Calculated properties

- 8H-SiC, ε_biax = +1.6% in the (0001) plane: GGA-PBE out-of-plane strain normal to (0001) -0.313 %
- MoWSe4 (No. 187), ε_biax = +0.75% in the (0001) plane: PBE+D3(BJ) out-of-plane strain normal to (0001) -0.292 %
- Sc4IrCuAl2 (R-3m), -0.5% biaxial strain in the (0001) plane: GGA-PBE out-of-plane strain normal to (0001) 0.254 %
- CaCu5-type Cu5Sr, ε_biax = +4.5% in the (0001) plane: r²SCAN out-of-plane strain normal to (0001) -3.628 %
- Si3H (No. 164), ε_biax = +2% in the (0001) plane: rev-vdW-DF2 out-of-plane strain normal to (0001) -1.222 %
- Nb5Ta3N8 (No. 156), ε_biax = -2.4% in the (0001) plane: r²SCAN out-of-plane strain normal to (0001) 0.893 %
- Ge2BiGaTe5 (No. 156), ε_biax = -4.5% in the (0001) plane: rev-vdW-DF2 out-of-plane strain normal to (0001) 3.389 %
- ZnCdTe2 (R3m), +0.75% biaxial strain in the (0001) plane: GGA-PBE out-of-plane strain normal to (0001) -0.489 %